r2SCAN+rVV10 gives Tl2PbUSe4 [P2/m] an electron density of states mass of 1.5 m_e, an effective density of conduction states at 300 K of 4.8e+19 per cm³, a distance to the next conduction band of its spin of 0.16 eV, a distance to the conduction bottom of the other spin of 0.61 eV, a hole mass of 1.9 m_e and a hole density of states mass of 3.4 m_e.
r2SCAN+rVV10 predicts that Ba4Zr3S10 [I4/mmm] has an electron density of states mass of 0.78 m_e, an effective density of conduction states at 300 K of 1.7e+19 per cm³, a distance to the next conduction band of 0.01 eV, a hole mass of 1.7 m_e, a hole density of states mass of 2.7 m_e and an effective density of valence states at 300 K of 1.1e+20 per cm³.
r2SCAN+rVV10 predicts that C16H20MnN10O4S2 [P-1] has an electron density of states mass of 4.6 m_e, an effective density of conduction states at 300 K of 2.5e+20 per cm³, a distance to the next conduction band of its spin of 0.16 eV, a distance to the conduction bottom of the other spin of 0.02 eV, a hole density of states mass of 13 m_e and an effective density of valence states at 300 K of 1.2e+21 per cm³.
r2SCAN+rVV10 gives CsIn7S9 [Pmmn] an electron density of states mass of 0.55 m_e, an effective density of conduction states at 300 K of 1e+19 per cm³, a distance to the next conduction band of 0.05 eV, a hole mass of 2.6 m_e, a hole density of states mass of 3.6 m_e and an effective density of valence states at 300 K of 1.7e+20 per cm³.